Simulation summary

With HSE06 hybrid DFT, we obtain for strontium cyanate (space group R3c, No. 161) an energy of formation of -1.30 eV/atom.
With r2SCAN meta-GGA, we obtain for RuBiS (space group Pbca, No. 61) an energy of formation of -0.36 eV/atom.
With r2SCAN meta-GGA, we obtain for monocalcium phosphate (space group P-1, No. 2) an energy of formation of -2.08 eV/atom. Measurements on it find a formation enthalpy of -744.4 kcal/mol (298 K, precipitate).
With r²SCAN+U, we obtain for MnGeTeO6 (space group P312) an energy of formation of -1.67 eV/atom.
Calculations on LuTbBr3 (space group Pbam, No. 55) with r²SCAN+rVV10 yield an energy of formation of -1.69 eV/atom.
With r²SCANh, we obtain for Al7Ga6MoSb6As7O (space group P1, No. 1) an energy of formation of -0.39 eV/atom.
Calculations on Mo7Si15BPO48 (space group P1, No. 1) with r²SCAN+U yield an energy of formation of -2.64 eV/atom.
Calculations on Mo2IrAlY2O12 (space group P2_1, No. 4) with r2SCAN meta-GGA yield an energy of formation of -2.62 eV/atom.
With r2SCAN meta-GGA, we obtain for hafnium pyroarsenate (space group Pa-3, No. 205) an energy of formation of -2.04 eV/atom.
Calculations on Ra3Si2Te2 (space group P2/c, No. 13) with r²SCANh yield an energy of formation of -1.24 eV/atom.
Calculations on SrLi2B13 (space group Cmmm, No. 65) with r2SCAN meta-GGA yield an energy of formation of -0.32 eV/atom.
With r2SCAN meta-GGA, we obtain for RhLaGe3 (space group Pm-3n, No. 223) an energy of formation of -0.69 eV/atom.
With r2SCAN meta-GGA, we obtain for MnHfSi (space group Pnma, No. 62) an energy of formation of -0.73 eV/atom.
With r2SCAN meta-GGA, we obtain for NP-SnPtLa an energy of formation of -1.15 eV/atom.
Calculations on SrGeSF (space group R-3m, No. 166) with r2SCAN meta-GGA yield an energy of formation of -2.23 eV/atom.
Calculations on Al5Re3Sm4 (space group Amm2, No. 38) with r2SCAN meta-GGA yield an energy of formation of -0.42 eV/atom.
With r2SCAN meta-GGA, we obtain for GaY4CaS4 (space group I4/m, No. 87) an energy of formation of -1.95 eV/atom.
With rev-vdW-DF2, we obtain for HgXe35 (space group P-6m2, No. 187) an energy of formation of -0.15 eV/atom.
Calculations on VO2F (space group C2/c) with r²SCAN+U+rVV10 yield an energy of formation of -2.40 eV/atom.
Calculations on CsRbSn2P2 (space group P3m1) with r2SCAN meta-GGA yield an energy of formation of -0.42 eV/atom.
With r2SCAN meta-GGA, we obtain for BiWTi (space group P4/nmm, No. 129) an energy of formation of -0.07 eV/atom.
Calculations on Hf3C2Sb2 (space group P-3m1, No. 164) with DFT (PBEsol) yield an energy of formation of -0.78 eV/atom.
Calculations on Pd3LaSi2 (space group P6/mmm, No. 191) with r2SCAN meta-GGA yield an energy of formation of -0.76 eV/atom.
Calculations on TlGa11As12 (space group P3m1) with r2SCAN meta-GGA yield an energy of formation of -0.40 eV/atom.